{"formula": "vacancy-ordered double perovskite cesium tellurium chloride", "xc": "DFT (LDA)", "m_h* (harmonic average over directions) [m0]": 2.236}
{"formula": "ordered Na0.5Li0.5ScSe2", "sg": "No. 123", "xc": "PET-OMAD-S (machine-learned potential)", "remark": "without LO-TO splitting", "highest phonon wavenumber at q = 0 (without LO–TO splitting) [cm⁻¹]": 309}
{"formula": "ordered Sc0.8In0.2N", "sg": "No. 87", "xc": "MACE-MPA-0 (machine-learned potential)", "incompressibility [GPa]": 184}
{"formula": "Hf3TiCN3", "sg": "No. 99", "case": "+2% biaxial strain in the (110) plane", "xc": "DFT-r2SCAN", "near-Fermi-level density of states (DOS, window half-width ≈ 0.2 eV) [states/eV per atom]": 0.306, "average in-plane stress (σ_xx + σ_yy)/2 (tensile > 0) [GPa]": 10.76}
{"formula": "ordered In0.5GaAl0.5O3", "sg": "No. 8", "case": "+1.6% biaxial strain in the (001) plane", "xc": "PBE+D4", "calculated E_g (direct) [eV]": 1.494}
{"formula": "LaYO3 (lanthanum yttrium oxide)", "sg": "No. 164", "case": "+1% biaxial strain in the (10-10) plane, other dimensions held", "xc": "DFT-PBEsol", "mean NN distance [Å]": 2.339, "shortest bond length from Y to its first coordination sphere [Å]": 2.248, "maximum first-shell bond length around yttrium [Å]": 2.260}
{"formula": "HfTi4V2N7", "sg": "No. 160", "case": "-2.25% biaxial strain in the (0001) plane", "xc": "GFN1-xTB (tight binding)", "remark": "doubtful: it relaxed to a cell whose proportions differ from the given one's by over 8%", "mean atomic volume [Å3/atom]": 8.5}
{"formula": "ordered Na0.8Li0.2Br", "sg": "No. 139", "xc": "DFT-r2SCAN", "m_h* (harmonic average over directions) [m0]": 1.281, "G_Hill [GPa]": 14.15, "Hill-averaged Young's modulus [GPa]": 35.25, "elastic stiffness constant C11 [GPa]": 40.66, "elastic stiffness constant C12 [GPa]": 17.17}